Calculated properties

- Bi₂P₂Te₄I₃Br (Cm, no. 8): r2SCAN+rVV10 (remark: doubtful: it includes the strain energy of another functional's geometry) E_f -0.31 eV atom⁻¹
- AlGa₃NSbAs₂ (Pm, no. 6): DFT (PBEsol) E_f -0.19 eV atom⁻¹
- InGaY4P6 (Cm): hybrid DFT (HSE06) (remark: doubtful: it includes the strain energy of another functional's geometry) E_f -1.03 eV atom⁻¹
- In2ICl (C2/m): hybrid DFT (HSE06) (remark: doubtful: it includes the strain energy of another functional's geometry) E_f -0.66 eV atom⁻¹
- Mg₂Cd₃S₄Te (R3m, no. 160): PET-OMat-S+D3(BJ) (machine-learned potential) E_f -0.86 eV atom⁻¹
- Pd₃Ir (Pm3̄m, no. 221): WC E_f 0.14 eV atom⁻¹
- Ga₂NiPtCa (I4̄m2, no. 119): r2SCAN+rVV10 E_f -0.66 eV atom⁻¹
- Nb₂TiN₃ (P6₃/mmc, no. 194): DFT (PBEsol) E_f -1.50 eV atom⁻¹
- Ag₂Ni (I4/mmm, no. 139): PET-OMat-S (machine-learned potential) E_f 0.18 eV atom⁻¹
- SrIn₂F₄ (I4/mmm, no. 139): vdW-DF2 E_f -3.01 eV atom⁻¹
- AuBaGe (P6₃/mmc, no. 194): DFT-LDA E_f -0.68 eV atom⁻¹
- chalcopyrite lithium indium sulfide: TM E_f -1.01 eV atom⁻¹
- Hf₂MgO₅ (Cmcm, no. 63): DFT (r2SCAN) E_f -3.55 eV atom⁻¹
- AlCuIr₂ (Fm3̄m, no. 225): PET-OMat-S (machine-learned potential) E_f -0.37 eV atom⁻¹
- TaNb₂MoC₄ (Pmmm, no. 47): r2SCAN+D3(BJ)-ATM E_f -0.51 eV atom⁻¹
- Ta₂ScLuO₈ (I4̄m2, no. 119): hybrid DFT (HSE06) E_f -3.16 eV atom⁻¹